First-principles data

Formula & Space group & Theory & Remark & E_form [eV per atom] \\
\hline
Ag3CuPd2Sn2 & Amm2 & GGA-PBEsol & - & -0.18 \\
TiSn2S4Se2 & #164 & r²SCAN+rVV10 & doubtful: it includes the strain energy of another functional's geometry & -0.82 \\
CuTaO3 & #63 & r²SCAN+rVV10 & doubtful: it relaxed to a cell whose proportions differ from the given one's by over 8% & -2.12 \\
AgInCuSn & #6 & GGA-PBEsol & - & 0.01 \\